Within HSE06, tetragonal ordered Mg0.625Zn0.375O (space group I4/mmm, #139) is found to have a calculated band gap of 3.93 eV.
Within r2SCAN, monoclinic Ag18 Au1 Hg3 In6 (space group C2/m, #12) is found to have an atomic volume of 18.9 Å3/atom.
A (001) slab of monoclinic Ag2 Cd1 S1 Sn1 Te3 (space group Cm, #8) was studied in r2SCAN+rVV10, where its surface energy γ equals 0.33 J/m^2.
Within PBEsol, hexagonal Mo3 N6 Zr1 (space group P63/mcm, #193) is found to have a shear modulus μ of 149 GPa and an E-modulus of 383 GPa.
Within r2SCAN+U, a (110) slab of double perovskite Ba2NiMoO6 (space group Fm-3m, #225) is found to have a surface energy γ of 1.02 J/m^2.
triclinic Al2 Ca3 O12 Te2 (space group P1, #1) was studied in r2SCAN, where its formation energy from the elements equals -2.44 eV per atom.
monoclinic Ag3 Au8 (space group C2/m, #12) was studied in RPBE, where its RPBE adsorption energy of O equals 2.33 eV and its RPBE Ead(OH) equals 1.16 eV.
cubic perovskite SrCrO3 (space group Pm-3m, #221) was studied in r2SCAN, where its maximum local moment m_max equals 1.59 μB, its Js equals 0.00 T, its abs(P(EF)) equals 0.00 % and its FM stabilisation energy against the most favourable competing order equals -79 meV per magnetic atom. When SrCrO3 (tetragonal perovskite, P4/mmm) is measured, the ordered moment is 0.8 μB (for Cr, minority tetragonal phase).
KNiV3O9 (space group P-6c2) was studied in PBEsol, where its atomic volume equals 15.3 Å3/atom.
Within r2SCAN, SrSO4 (space group P21/c) is found to have a formation energy from the elements of -2.42 eV per atom. As measured, SrSO4 (celestite, Pnma) has a formation enthalpy of -345.3 kcal/mol (298 K).
A neutral Zr vacancy in YHf5Zr10O29F (space group P1) (Zr-rich) was studied in r2SCAN, where its defect formation energy equals 1.24 eV.
Within HSE06, rhombohedral Ba2 Ca2 H9 Rb1 (space group R-3m, #166) is found to have a calculated band gap of 4.01 eV.
Within r2SCAN, monoclinic C2 N3 Ti8 (space group C2/m, #12) is found to have a bulk modulus of 192 GPa.
Within r2SCAN+D4, a (0001) slab of trigonal Pt1 Te1 (space group P-3m1, #164) is found to have a workfunction of 4.44 eV.
Within r2SCAN+rVV10, KLu2CuSe4 (space group Cmcm) is found to have a formation energy from the elements of -1.69 eV per atom.
trigonal Ca2 Hf4 N7 Y2 (space group P3m1, #156) was studied in r2SCAN, where its magnetization M equals 0.00 Bohr magnetons per atom.